Computed values

1. a Si dangling bond (backed by three O) near the interface of SiO2 on Si0.75Ge0.25(001) strained to Si, 3.6 Å into the amorphous SiO2 from interface 2, total charge +1, reaction: Si-H + H on an anion → bare Si + H2: DFT-r2SCAN (remark: one path at one site in one model; the same calculation in HSE06 missed its lab check) initial-state energy relative to an isolated neutral dangling bond, gas-phase H2 and a hole at the valence-band maximum of Si0.75Ge0.25 -0.11 eV, activated-complex energy relative to an isolated uncharged dangling bond, H2 in vacuum and a hole at the Si0.75Ge0.25 valence-band top 0.54 eV, product-state energy referenced to the neutral dangling bond alone, gaseous H2 and a hole at the valence band edge of Si0.75Ge0.25 0.22 eV
2. rutile TiO2, (101) film strained 50% of the way to the lattice of MoO2, space group P1: r2SCAN+rVV10 (remark: not checked against measurements; its symmetry isn't settled) theoretical bandgap energy 2.29 eV
3. vapor-phase SiF2 insertion into a bond of AlCl3 producing Al(SiClF2)Cl2: ωB97X-D3(BJ) interatomic distance of the former Al–Cl bond in the product 3.66 Å, Mayer's bond order for the ruptured aluminum-chlorine bond in the reaction product 0.05, Al–Si internuclear separation for the product's new bond 2.42 Å, product Mayer bond order for the newly created Al–Si bond 0.90, Si–Cl internuclear separation for the product's new bond 2.04 Å, product Mayer bond order for the newly created Si–Cl bond 1.19
4. F-loss channel forming WH⁻ in DEA to gaseous WHF: r2SCAN-D4//ωB97X-D3(BJ) (remark: not checked against measurements) thermochemical reaction threshold ΔE(0 K) 4.93 eV